Relaxed structures from a DFT study of these cases:
- bis(ethylbenzene)molybdenum adsorbed on amorphous HfO2 with 6.7 OH per nm²
- the reaction O-H* + Mo(PhEt)2 → O-Mo(PhEt)(PhEt·H)* (Mo(PhEt)2 = bis(ethylbenzene)molybdenum) on amorphous HfO2 with 6.7 OH per nm²
- the reaction Mo(PhEt)2 → Mo(PhEt)* + PhEt (Mo(PhEt)2 = bis(ethylbenzene)molybdenum) on amorphous HfO2 with 6.7 OH per nm²

They can include metastable forms and reference structures, such as a clean host or a free molecule. Learned potentials proposed many of the starting structures, and made any amorphous part.

A slab (C16H34Hf28MoO63), relaxed in r2SCAN+rVV10 with the first 49 atoms held:
142
Lattice="11.0452 0 0 -0.3012 10.8186 0 0 0 35" pbc="T T F"
H 3.936 6.808 6
O 4.146 7.474 6.655
H 0.503 1.544 7.021
H 2.618 3.776 7.006
O 1.034 0.885 7.479
O 1.971 3.436 7.627
H 6.892 8.544 7.691
O 1.544 9.102 7.87
O 9.528 8.735 8.066
Hf 3.057 7.979 8.209
H 4.377 10.627 8.22
O 2.018 6.307 8.3
O 4.565 9.685 8.312
O 6.901 8.256 8.61
Hf -0.088 9.996 8.558
O 10.165 4.413 8.75
Hf 2.333 1.742 8.914
O 4.261 1.958 8.916
Hf 1.026 4.792 8.981
H 6.879 6.044 8.958
O 9.872 0.572 9.287
O 6.962 5.309 9.578
O 7.57 2.533 9.751
Hf 8.725 8.243 9.782
O 1.72 0.124 9.932
Hf 5.617 9.168 10.042
O 1.548 3.061 10.13
Hf 8.717 4.309 10.109
O 3.958 7.954 10.117
Hf 5.618 2.347 10.356
O 9.403 6.454 10.39
O 10.53 9.066 10.431
O 5.564 0.263 10.567
Hf 8.797 1.012 10.78
O 7.66 9.826 10.836
O 0.983 5.385 10.872
O 5.046 4.194 10.951
O 6.887 7.56 10.973
O 9.74 2.813 11.216
Hf 6.206 5.764 11.69
O 1.466 8.172 11.661
Hf 0.732 10.249 11.7
Hf -0.152 6.857 11.828
Hf 0.517 3.438 11.92
O 7.726 4.499 11.956
O 4.279 2.08 12.061
O 6.846 1.814 12.203
Hf 3.387 7.977 12.179
O 5.192 9.052 12.168
O 9.965 0.169 12.258
O 0.989 1.484 12.346
O 4.175 6.114 12.335
O 2.795 10.18 12.543
Hf 5.153 0.298 12.63
O 10.295 5.041 12.594
Hf 7.381 8.695 12.746
Hf 4.032 3.99 12.789
O 9.406 8.094 12.79
O 2.082 3.913 13.16
O 6.741 6.887 13.47
O 6.691 10.46 13.489
Hf 7.489 3.133 13.598
O 5.791 4.261 13.603
O 0.453 9.909 13.729
O 0.392 6.876 13.918
Hf 10.788 1.066 13.991
O -0.072 3.158 14.224
O 3.011 8.121 14.244
O 8.859 1.727 14.262
O 4.433 0.146 14.522
Hf 10.233 5.156 14.578
Hf 10.157 8.596 14.745
O 8.293 4.699 14.8
O 7.942 8.763 14.841
Hf 2.251 10.088 14.761
H 5.814 4.87 14.91
O 3.218 5.239 15.032
Hf 7.906 0.132 15.143
O 1.557 1.231 15.087
O 6.567 1.876 15.093
Hf 1.863 3.331 15.146
O 3.891 2.856 15.154
Hf 7.434 6.696 15.383
Hf 1.926 6.812 15.379
O 9.626 10.519 15.381
O 9.474 6.84 15.623
O 0.76 5.046 15.819
O 5.899 5.315 15.832
O 0.986 8.633 15.865
Hf 4.902 1.371 16.047
H 8.758 2.662 16.702
O 3.116 10.707 16.703
O 6.208 10.708 16.685
Hf 4.207 4.748 16.808
O 6.677 7.626 16.982
H 6.097 9.786 16.982
O 2.446 3.557 17.211
O 2.949 6.503 17.182
H 0.225 0 17.358
O 5.108 2.889 17.538
H 2.538 10.721 17.473
H 10.315 4.419 17.572
H 6.108 7.118 17.582
H 1.745 3.984 17.72
H 8.891 9.545 17.716
C 8.788 2.878 17.766
H 5.95 2.973 18.005
H 3.132 6.975 17.998
H 1.83 1.712 18.236
H 7.322 1.362 18.316
C 9.663 3.878 18.251
C 0.217 0.265 18.41
H 10.689 7.933 18.377
O 4.941 5.618 18.479
H 9.083 7.218 18.575
C 7.937 2.183 18.671
C 9.115 9.377 18.773
C 1.131 1.227 18.907
C 9.755 7.995 18.941
H 5.6 5.191 19.032
H 8.16 9.41 19.304
C 10.017 10.469 19.271
Mo 10.049 1.937 19.424
C 9.688 4.182 19.635
H 10.367 4.939 20.01
H 9.977 7.799 19.993
C 7.944 2.487 20.064
H 5.15 2.654 20.197
C 1.11 1.596 20.274
C 8.826 3.497 20.53
C 10.306 0.031 20.639
H 6.784 0.794 20.634
H 1.809 2.335 20.649
C 6.989 1.803 21.002
C 0.17 0.996 21.142
C 5.677 2.578 21.152
H 9.274 10.402 21.305
H 5.864 3.592 21.514
H 8.855 3.726 21.59
H 5.01 2.085 21.861
H 7.466 1.694 21.98
H 0.137 1.277 22.188

A slab (C16H34Hf28MoO63), relaxed in r2SCAN+rVV10 with the first 49 atoms held:
142
Lattice="11.0452 0 0 -0.3012 10.8186 0 0 0 35" pbc="T T F"
H 3.936 6.808 6
O 4.146 7.474 6.655
H 0.503 1.544 7.021
H 2.618 3.776 7.006
O 1.034 0.885 7.479
O 1.971 3.436 7.627
H 6.892 8.544 7.691
O 1.544 9.102 7.87
O 9.528 8.735 8.066
Hf 3.057 7.979 8.209
H 4.377 10.627 8.22
O 2.018 6.307 8.3
O 4.565 9.685 8.312
O 6.901 8.256 8.61
Hf -0.088 9.996 8.558
O 10.165 4.413 8.75
Hf 2.333 1.742 8.914
O 4.261 1.958 8.916
Hf 1.026 4.792 8.981
H 6.879 6.044 8.958
O 9.872 0.572 9.287
O 6.962 5.309 9.578
O 7.57 2.533 9.751
Hf 8.725 8.243 9.782
O 1.72 0.124 9.932
Hf 5.617 9.168 10.042
O 1.548 3.061 10.13
Hf 8.717 4.309 10.109
O 3.958 7.954 10.117
Hf 5.618 2.347 10.356
O 9.403 6.454 10.39
O 10.53 9.066 10.431
O 5.564 0.263 10.567
Hf 8.797 1.012 10.78
O 7.66 9.826 10.836
O 0.983 5.385 10.872
O 5.046 4.194 10.951
O 6.887 7.56 10.973
O 9.74 2.813 11.216
Hf 6.206 5.764 11.69
O 1.466 8.172 11.661
Hf 0.732 10.249 11.7
Hf -0.152 6.857 11.828
Hf 0.517 3.438 11.92
O 7.726 4.499 11.956
O 4.279 2.08 12.061
O 6.846 1.814 12.203
Hf 3.387 7.977 12.179
O 5.192 9.052 12.168
O 9.956 0.163 12.261
O 0.978 1.478 12.337
O 4.174 6.112 12.329
O 2.8 10.174 12.544
Hf 5.15 0.3 12.635
O 10.296 5.036 12.593
Hf 7.379 8.698 12.746
Hf 4.022 4.008 12.759
O 9.405 8.092 12.782
O 2.089 3.862 13.164
O 6.734 6.881 13.471
O 6.687 10.46 13.492
Hf 7.473 3.12 13.62
O 5.761 4.228 13.619
O 0.455 9.906 13.725
O 0.392 6.868 13.911
Hf 10.786 1.066 13.986
O -0.074 3.157 14.236
O 3.024 8.109 14.241
O 8.857 1.725 14.264
O 4.417 0.176 14.526
Hf 10.222 5.151 14.577
Hf 10.16 8.591 14.734
O 8.276 4.698 14.805
O 7.943 8.76 14.831
Hf 2.251 10.083 14.761
H 5.777 4.873 14.929
O 3.199 5.182 15.02
Hf 7.913 0.121 15.148
O 1.565 1.226 15.07
O 6.571 1.858 15.126
Hf 1.862 3.334 15.171
O 3.889 2.844 15.358
Hf 7.413 6.693 15.381
Hf 1.935 6.798 15.374
O 9.634 10.514 15.379
O 9.46 6.844 15.607
O 0.743 5.058 15.821
O 5.864 5.318 15.845
O 0.99 8.611 15.85
Hf 4.928 1.304 16.114
O 6.208 10.625 16.667
O 3.109 10.659 16.709
Hf 4.187 4.654 16.823
O 6.612 7.684 16.935
H 6.124 9.679 16.913
H 0.571 0.745 17.192
O 2.961 6.456 17.166
O 2.33 3.6 17.267
H 9.634 3.557 17.284
H 6.054 7.172 17.541
H 2.514 10.678 17.469
H 7.97 1.787 17.627
O 5.074 2.796 17.631
H 1.659 4.186 17.638
H 7.549 4.769 17.726
H 8.867 5.97 17.749
H 10.039 9.484 17.69
H 3.153 6.918 17.986
C 0.511 0.383 18.211
C 9.476 3.955 18.293
C 8.454 5.091 18.25
H 5.661 2.799 18.393
O 4.9 5.522 18.503
C 10.527 10.019 18.495
H 10.441 4.334 18.644
C 8.206 1.797 18.688
H 0.082 6.987 18.906
H 1.694 2 19.04
H 5.572 5.149 19.076
H 6.807 10.797 19.136
C 9.014 2.85 19.195
C 1.147 1.091 19.261
H 8.17 5.4 19.26
H 8.933 8.068 19.389
C 7.697 0.788 19.549
Mo 9.968 0.87 19.788
C 10.434 9.52 19.817
C 10.764 7.052 19.936
C 9.766 8.204 20.085
H 10.305 6.097 20.196
C 1.041 0.615 20.591
C 9.296 2.883 20.586
H 0.583 7.203 20.587
C 7.995 0.829 20.931
C 0.023 10.242 20.861
H 9.925 3.674 20.982
H 9.348 8.205 21.096
H 1.508 1.161 21.402
C 8.801 1.874 21.451
H 7.626 0.051 21.588
H -0.061 9.881 21.881
H 9.042 1.9 22.507

A slab (C16H34Hf28MoO63), relaxed in r2SCAN+rVV10 with the first 49 atoms held:
142
Lattice="11.0452 0 0 -0.3012 10.8186 0 0 0 35" pbc="T T F"
H 3.936 6.808 6
O 4.146 7.474 6.655
H 0.503 1.544 7.021
H 2.618 3.776 7.006
O 1.034 0.885 7.479
O 1.971 3.436 7.627
H 6.892 8.544 7.691
O 1.544 9.102 7.87
O 9.528 8.735 8.066
Hf 3.057 7.979 8.209
H 4.377 10.627 8.22
O 2.018 6.307 8.3
O 4.565 9.685 8.312
O 6.901 8.256 8.61
Hf -0.088 9.996 8.558
O 10.165 4.413 8.75
Hf 2.333 1.742 8.914
O 4.261 1.958 8.916
Hf 1.026 4.792 8.981
H 6.879 6.044 8.958
O 9.872 0.572 9.287
O 6.962 5.309 9.578
O 7.57 2.533 9.751
Hf 8.725 8.243 9.782
O 1.72 0.124 9.932
Hf 5.617 9.168 10.042
O 1.548 3.061 10.13
Hf 8.717 4.309 10.109
O 3.958 7.954 10.117
Hf 5.618 2.347 10.356
O 9.403 6.454 10.39
O 10.53 9.066 10.431
O 5.564 0.263 10.567
Hf 8.797 1.012 10.78
O 7.66 9.826 10.836
O 0.983 5.385 10.872
O 5.046 4.194 10.951
O 6.887 7.56 10.973
O 9.74 2.813 11.216
Hf 6.206 5.764 11.69
O 1.466 8.172 11.661
Hf 0.732 10.249 11.7
Hf -0.152 6.857 11.828
Hf 0.517 3.438 11.92
O 7.726 4.499 11.956
O 4.279 2.08 12.061
O 6.846 1.814 12.203
Hf 3.387 7.977 12.179
O 5.192 9.052 12.168
O 9.979 0.169 12.251
O 0.998 1.492 12.346
O 4.172 6.122 12.347
Hf 5.161 0.298 12.634
O 10.305 5.045 12.623
O 2.793 10.192 12.556
Hf 7.384 8.7 12.75
Hf 4.034 3.956 12.815
O 9.42 8.101 12.804
O 2.07 3.972 13.159
O 6.743 6.907 13.471
O 6.703 10.468 13.492
Hf 7.491 3.155 13.572
O 5.807 4.315 13.592
O 0.456 9.916 13.731
O 0.418 6.852 13.94
Hf 10.793 1.072 13.981
O 8.865 1.745 14.224
O -0.046 3.163 14.238
O 3.009 8.123 14.241
O 4.474 0.091 14.535
Hf 10.255 5.16 14.624
O 8.291 4.753 14.76
Hf 10.157 8.625 14.752
Hf 2.261 10.112 14.76
O 3.894 2.817 14.894
H 5.817 4.904 14.886
O 7.946 8.78 14.852
O 6.56 1.911 15.045
Hf 7.904 0.173 15.147
O 1.578 1.227 15.069
Hf 1.887 3.339 15.138
O 3.176 5.223 15.097
Hf 7.468 6.718 15.382
Hf 1.939 6.85 15.375
O 9.624 10.545 15.386
O 9.504 6.866 15.622
O 5.902 5.354 15.818
O 0.995 8.657 15.871
Hf 4.871 1.444 15.984
H 9.205 3.242 16.043
O 0.74 5.005 15.958
O 6.508 0.018 16.695
O 3.109 10.793 16.705
H 0.206 1.883 16.831
Hf 4.244 4.853 16.843
C 9.401 3.049 17.084
O 3.173 6.735 17.068
O 6.812 7.562 17.066
H 6.075 9.957 17.079
O 2.66 3.435 17.161
H 2.786 0.082 17.43
O 5.256 2.999 17.418
C 10.519 2.297 17.518
H 6.211 3.095 17.544
H 6.244 7.085 17.688
H 1.96 3.681 17.809
H 7.749 4.218 17.82
H 3.367 7.275 17.838
H 0.307 10.506 17.834
H 0.439 7.311 17.851
C 8.525 3.514 18.113
Mo 10.634 4.44 18.336
H 9.083 7.031 18.457
O 4.871 5.643 18.591
C 0.169 6.606 18.63
C 10.629 2.043 18.91
C 9.845 6.441 18.949
C 0.355 10.586 18.924
H 1.695 1.667 18.993
H 2.214 5.946 18.993
C 8.299 2.599 19.243
H 5.387 5.104 19.196
C 1.176 5.833 19.267
H 1.202 9.992 19.279
H 10.492 10.119 19.314
C 0.767 1.229 19.376
C 9.355 1.869 19.634
H 7.313 2.486 19.684
C 9.509 5.476 19.952
H 2.72 3.796 20.19
C 0.836 4.801 20.17
H 8.471 5.303 20.209
H 9.293 1.122 20.42
H 0.834 1.262 20.466
C 10.499 4.67 20.547
C 1.919 4.055 20.891
H 10.204 3.881 21.228
H 1.519 3.117 21.281
H 2.953 5.801 21.658
C 2.497 4.886 22.039
H 3.26 4.325 22.582
H 1.715 5.17 22.745

A slab (C16H34Hf28MoO63), relaxed in r2SCAN+rVV10 with the first 49 atoms held:
142
Lattice="11.0452 0 0 -0.3012 10.8186 0 0 0 35" pbc="T T F"
H 3.936 6.808 6
O 4.146 7.474 6.655
H 0.503 1.544 7.021
H 2.618 3.776 7.006
O 1.034 0.885 7.479
O 1.971 3.436 7.627
H 6.892 8.544 7.691
O 1.544 9.102 7.87
O 9.528 8.735 8.066
Hf 3.057 7.979 8.209
H 4.377 10.627 8.22
O 2.018 6.307 8.3
O 4.565 9.685 8.312
O 6.901 8.256 8.61
Hf -0.088 9.996 8.558
O 10.165 4.413 8.75
Hf 2.333 1.742 8.914
O 4.261 1.958 8.916
Hf 1.026 4.792 8.981
H 6.879 6.044 8.958
O 9.872 0.572 9.287
O 6.962 5.309 9.578
O 7.57 2.533 9.751
Hf 8.725 8.243 9.782
O 1.72 0.124 9.932
Hf 5.617 9.168 10.042
O 1.548 3.061 10.13
Hf 8.717 4.309 10.109
O 3.958 7.954 10.117
Hf 5.618 2.347 10.356
O 9.403 6.454 10.39
O 10.53 9.066 10.431
O 5.564 0.263 10.567
Hf 8.797 1.012 10.78
O 7.66 9.826 10.836
O 0.983 5.385 10.872
O 5.046 4.194 10.951
O 6.887 7.56 10.973
O 9.74 2.813 11.216
Hf 6.206 5.764 11.69
O 1.466 8.172 11.661
Hf 0.732 10.249 11.7
Hf -0.152 6.857 11.828
Hf 0.517 3.438 11.92
O 7.726 4.499 11.956
O 4.279 2.08 12.061
O 6.846 1.814 12.203
Hf 3.387 7.977 12.179
O 5.192 9.052 12.168
O 9.957 0.166 12.264
O 0.982 1.48 12.342
O 4.173 6.113 12.33
O 2.796 10.18 12.549
Hf 5.152 0.299 12.635
O 10.304 5.039 12.602
Hf 7.385 8.697 12.743
Hf 4.026 3.999 12.777
O 9.41 8.093 12.792
O 2.085 3.884 13.165
O 6.731 6.892 13.464
O 6.693 10.459 13.485
Hf 7.49 3.132 13.59
O 5.782 4.248 13.602
O 0.453 9.907 13.73
O 0.397 6.871 13.924
Hf 10.791 1.066 13.993
O -0.069 3.155 14.232
O 3.017 8.113 14.243
O 8.861 1.729 14.266
O 4.44 0.139 14.531
Hf 10.235 5.151 14.592
O 8.28 4.723 14.76
Hf 10.166 8.597 14.752
O 7.945 8.765 14.836
Hf 2.253 10.086 14.763
H 5.804 4.878 14.901
O 3.214 5.211 15.024
Hf 7.912 0.128 15.139
O 1.566 1.225 15.081
O 6.565 1.867 15.077
O 3.896 2.854 15.239
Hf 1.863 3.33 15.165
Hf 7.435 6.698 15.371
Hf 1.937 6.801 15.384
O 9.63 10.521 15.401
O 9.473 6.842 15.621
O 0.765 5.048 15.829
O 5.891 5.321 15.823
O 0.998 8.626 15.866
Hf 4.925 1.353 16.07
H 8.035 2.923 16.612
O 3.118 10.708 16.714
O 6.242 10.711 16.705
Hf 4.214 4.693 16.804
O 6.691 7.619 16.989
H 6.141 9.786 16.998
O 2.417 3.552 17.244
O 2.986 6.474 17.177
H 10.015 1.523 17.333
C 8.686 3.254 17.411
O 5.169 2.862 17.547
H 2.505 10.782 17.451
H 6.103 7.116 17.574
H 1.724 4.052 17.694
H 7.554 5.074 17.75
C 9.799 2.474 17.811
H 3.179 6.943 17.992
H 9.594 7.498 18.032
H 5.975 2.934 18.089
C 8.418 4.49 18.054
O 4.969 5.545 18.487
C 10.631 2.938 18.861
H 5.642 5.084 18.997
C 9.238 4.966 19.108
C 9.835 7.404 19.091
H 6.136 0.896 19.217
H 0.427 2.338 19.188
H -0.144 7.176 19.171
C 10.348 4.172 19.501
H 7.929 6.557 19.646
H 9.656 8.368 19.573
Mo 8.505 2.851 19.655
C 8.99 6.305 19.74
H 7.985 10.626 19.836
C 6.777 1.361 19.957
C 7.993 0.734 20.315
H 5.458 3.052 20.295
H -0.069 4.509 20.32
C 6.404 2.586 20.561
H 9.215 6.244 20.809
C 8.821 1.326 21.301
C 7.237 3.207 21.529
H 6.245 5.091 21.494
H 9.753 0.852 21.583
C 8.441 2.552 21.902
C 6.811 4.479 22.203
H 7.699 5.056 22.478
H 9.088 3.012 22.641
H 5.058 3.654 23.184
C 5.961 4.209 23.446
H 5.659 5.142 23.925
H 6.516 3.615 24.175

A slab (C16H34Hf28MoO63), relaxed in r2SCAN+rVV10 with the first 49 atoms held:
142
Lattice="11.0452 0 0 -0.3012 10.8186 0 0 0 35" pbc="T T F"
H 3.936 6.808 6
O 4.146 7.474 6.655
H 0.503 1.544 7.021
H 2.618 3.776 7.006
O 1.034 0.885 7.479
O 1.971 3.436 7.627
H 6.892 8.544 7.691
O 1.544 9.102 7.87
O 9.528 8.735 8.066
Hf 3.057 7.979 8.209
H 4.377 10.627 8.22
O 2.018 6.307 8.3
O 4.565 9.685 8.312
O 6.901 8.256 8.61
Hf -0.088 9.996 8.558
O 10.165 4.413 8.75
Hf 2.333 1.742 8.914
O 4.261 1.958 8.916
Hf 1.026 4.792 8.981
H 6.879 6.044 8.958
O 9.872 0.572 9.287
O 6.962 5.309 9.578
O 7.57 2.533 9.751
Hf 8.725 8.243 9.782
O 1.72 0.124 9.932
Hf 5.617 9.168 10.042
O 1.548 3.061 10.13
Hf 8.717 4.309 10.109
O 3.958 7.954 10.117
Hf 5.618 2.347 10.356
O 9.403 6.454 10.39
O 10.53 9.066 10.431
O 5.564 0.263 10.567
Hf 8.797 1.012 10.78
O 7.66 9.826 10.836
O 0.983 5.385 10.872
O 5.046 4.194 10.951
O 6.887 7.56 10.973
O 9.74 2.813 11.216
Hf 6.206 5.764 11.69
O 1.466 8.172 11.661
Hf 0.732 10.249 11.7
Hf -0.152 6.857 11.828
Hf 0.517 3.438 11.92
O 7.726 4.499 11.956
O 4.279 2.08 12.061
O 6.846 1.814 12.203
Hf 3.387 7.977 12.179
O 5.192 9.052 12.168
O 9.984 0.174 12.249
O 1.004 1.498 12.352
O 4.173 6.123 12.351
Hf 5.162 0.299 12.635
O 10.301 5.043 12.62
O 2.79 10.193 12.556
Hf 7.383 8.7 12.748
Hf 4.032 3.948 12.819
O 9.418 8.104 12.803
O 2.066 4.005 13.169
O 6.743 6.906 13.471
O 6.708 10.469 13.487
Hf 7.484 3.157 13.573
O 5.801 4.318 13.603
O 0.455 9.916 13.731
O 0.413 6.851 13.932
Hf 10.794 1.075 13.984
O 8.864 1.75 14.226
O -0.042 3.164 14.241
O 3.006 8.118 14.239
O 4.48 0.064 14.536
Hf 10.251 5.156 14.62
O 3.872 2.787 14.847
O 8.285 4.755 14.765
Hf 10.154 8.627 14.75
Hf 2.26 10.11 14.76
H 5.792 4.915 14.92
O 7.941 8.778 14.854
O 6.551 1.905 15.025
Hf 7.902 0.176 15.144
O 1.571 1.224 15.082
Hf 1.892 3.342 15.144
O 3.189 5.221 15.155
Hf 7.471 6.716 15.378
Hf 1.931 6.841 15.363
O 9.621 10.545 15.384
O 9.504 6.866 15.615
O 5.887 5.373 15.843
O 0.994 8.649 15.87
Hf 4.864 1.45 15.966
O 0.734 5.013 15.953
H 9.18 3.237 16.057
O 6.507 0.03 16.694
O 3.106 10.795 16.706
H 0.19 1.89 16.833
Hf 4.245 4.9 16.912
C 9.377 3.038 17.096
O 3.133 6.78 17.094
O 6.838 7.566 17.077
H 6.075 9.971 17.083
O 2.654 3.464 17.17
H 2.767 0.125 17.41
O 5.215 2.999 17.384
C 10.502 2.295 17.525
H 6.138 3.094 17.655
H 6.332 7.029 17.701
H 1.943 3.691 17.811
H 7.717 4.194 17.845
H 0.358 7.325 17.846
H 3.257 7.451 17.767
H 0.307 10.505 17.84
C 8.502 3.496 18.127
Mo 10.608 4.441 18.344
H 9.008 7.004 18.462
O 4.968 5.539 18.646
C 0.101 6.62 18.629
C 10.622 2.039 18.915
C 0.361 10.588 18.93
H 1.691 1.676 18.988
H 2.151 5.988 18.966
C 9.781 6.428 18.953
C 8.291 2.583 19.262
C 1.121 5.865 19.265
H 4.763 6.171 19.335
H 1.213 10 19.281
H 10.503 10.119 19.326
C 0.768 1.233 19.376
C 9.354 1.859 19.647
H 7.312 2.481 19.719
C 9.465 5.459 19.959
H 2.729 3.895 20.197
C 0.806 4.824 20.17
H 8.431 5.267 20.216
H 9.302 1.118 20.44
H 0.841 1.27 20.466
C 10.471 4.671 20.551
C 1.903 4.098 20.888
H 1.535 3.133 21.238
H 10.192 3.88 21.237
H 2.823 5.869 21.746
C 2.422 4.909 22.078
H 3.212 4.372 22.604
H 1.618 5.117 22.787

A slab (C16H34Hf28MoO63), relaxed in r2SCAN+rVV10 with the first 49 atoms held:
142
Lattice="11.0452 0 0 -0.3012 10.8186 0 0 0 35" pbc="T T F"
H 3.936 6.808 6
O 4.146 7.474 6.655
H 0.503 1.544 7.021
H 2.618 3.776 7.006
O 1.034 0.885 7.479
O 1.971 3.436 7.627
H 6.892 8.544 7.691
O 1.544 9.102 7.87
O 9.528 8.735 8.066
Hf 3.057 7.979 8.209
H 4.377 10.627 8.22
O 2.018 6.307 8.3
O 4.565 9.685 8.312
O 6.901 8.256 8.61
Hf -0.088 9.996 8.558
O 10.165 4.413 8.75
Hf 2.333 1.742 8.914
O 4.261 1.958 8.916
Hf 1.026 4.792 8.981
H 6.879 6.044 8.958
O 9.872 0.572 9.287
O 6.962 5.309 9.578
O 7.57 2.533 9.751
Hf 8.725 8.243 9.782
O 1.72 0.124 9.932
Hf 5.617 9.168 10.042
O 1.548 3.061 10.13
Hf 8.717 4.309 10.109
O 3.958 7.954 10.117
Hf 5.618 2.347 10.356
O 9.403 6.454 10.39
O 10.53 9.066 10.431
O 5.564 0.263 10.567
Hf 8.797 1.012 10.78
O 7.66 9.826 10.836
O 0.983 5.385 10.872
O 5.046 4.194 10.951
O 6.887 7.56 10.973
O 9.74 2.813 11.216
Hf 6.206 5.764 11.69
O 1.466 8.172 11.661
Hf 0.732 10.249 11.7
Hf -0.152 6.857 11.828
Hf 0.517 3.438 11.92
O 7.726 4.499 11.956
O 4.279 2.08 12.061
O 6.846 1.814 12.203
Hf 3.387 7.977 12.179
O 5.192 9.052 12.168
O 9.966 0.162 12.254
O 0.985 1.481 12.34
O 4.176 6.114 12.334
O 2.794 10.179 12.546
Hf 5.158 0.3 12.632
O 10.298 5.04 12.6
Hf 4.037 3.996 12.787
O 9.402 8.093 12.792
Hf 7.381 8.699 12.75
O 2.089 3.893 13.149
O 6.736 6.886 13.473
O 6.692 10.461 13.501
Hf 7.487 3.131 13.602
O 5.79 4.263 13.615
O 0.449 9.902 13.727
O 0.383 6.881 13.917
Hf 10.788 1.059 13.982
O 8.86 1.721 14.238
O -0.071 3.153 14.225
O 3.02 8.114 14.237
O 4.431 0.141 14.525
Hf 10.23 5.157 14.585
O 8.286 4.695 14.813
Hf 10.153 8.597 14.751
O 7.941 8.761 14.844
Hf 2.246 10.085 14.757
H 5.81 4.849 14.958
O 3.211 5.208 15.016
O 1.571 1.224 15.065
O 6.573 1.879 15.098
Hf 1.863 3.328 15.141
Hf 7.917 0.14 15.156
O 3.916 2.865 15.212
Hf 7.418 6.686 15.378
Hf 1.932 6.807 15.361
O 9.631 10.519 15.383
O 9.458 6.839 15.63
O 0.767 5.054 15.796
O 5.89 5.29 15.88
O 0.994 8.62 15.861
Hf 4.92 1.341 16.057
H 9.631 2.82 16.434
O 3.112 10.69 16.705
O 6.216 10.698 16.691
Hf 4.165 4.675 16.804
O 6.633 7.648 16.956
H 6.115 9.769 16.971
O 2.984 6.488 17.145
O 2.385 3.501 17.207
H 0.578 1.661 17.44
C 9.599 2.456 17.455
H 6.024 7.161 17.529
H 2.517 10.732 17.458
O 5.03 2.802 17.585
H 7.555 3.115 17.756
H 1.642 3.8 17.755
C 10.724 1.815 18.027
H 9.763 6.317 18.046
H 3.148 6.923 17.986
C 8.407 2.617 18.209
H 1.084 5.617 18.227
H 5.244 2.747 18.518
O 4.806 5.48 18.548
C 10.104 5.813 18.945
H 7.44 5.938 18.901
C 0.409 5.402 19.045
H 5.542 5.132 19.055
H 6.033 0.695 19.177
C 10.666 1.352 19.36
Mo 10.1 3.567 19.401
C 8.333 2.134 19.542
H 8.262 8.176 19.594
H 0.484 0.875 19.809
C 7.793 6.086 19.926
H 6.493 3.105 19.994
C 9.206 5.587 20.018
C 9.473 1.507 20.11
C 6.221 0.953 20.222
C 0.873 4.737 20.204
H 6.63 7.895 20.2
C 7.06 2.23 20.334
H 1.907 4.415 20.265
C 7.669 7.568 20.279
H 7.157 5.49 20.591
H 6.756 0.109 20.661
H 5.265 1.055 20.741
H 9.427 1.152 21.134
C 9.68 4.921 21.176
C -0.019 4.483 21.271
H 8.016 7.758 21.297
H 7.297 2.422 21.385
H 8.992 4.723 21.992
H 0.322 3.965 22.159
